First-principles data

a-InGaZnO4 (cooling rate 3 K/ps), O atom (of a hydroxyl; neighbours Ga at 1.94 Å (which has 4 O), In at 2.29 Å (5 O), In at 2.59 Å (6 O); H at 0.976 Å; 0.98 Å from the defect) at an O vacancy holding two H (charge +2; as one H on metal and a hydroxyl; the missing O was bonded to 2 In, 1 Ga and 1 Zn; nearest metals Ga at 1.9 Å, Zn at 2.1 Å, In at 2.3 Å, In at 2.5 Å and Zn at 3.3 Å); HSE06 ΔSCF on r2SCAN geometries (remark: a learned potential made the glass; without the cell's charged background, about 0.2 eV higher per unit of positive charge); O 1s core-level binding energy shift relative to the O average in the defect-free film 1.97 eV